First-principles data

According to EAM (force field), W6Cu7 in R-3m has a frequency of the lowest Γ-point optical mode (negative values denote imaginary frequencies) of 66.06 cm⁻¹. At the SevenNet-0 (machine-learned potential) level, Ir3FeMn4 in I4/mmm, No. 139 shows a frequency of the lowest Γ-point optical mode (negative values denote imaginary frequencies) of -31.06 cm⁻¹. At the DFT-PBEsol level, MoHf4 in R-3m, No. 166 shows a frequency of the lowest Γ-point optical mode (negative values denote imaginary frequencies) of 76.50 cm⁻¹. According to DFT-PBEsol, Zn2CoFeMn8 in I4/mmm, No. 139 (remark: not the ground state; doubtful) has a frequency of the lowest Γ-point optical mode (negative values denote imaginary frequencies) of 120.2 cm⁻¹.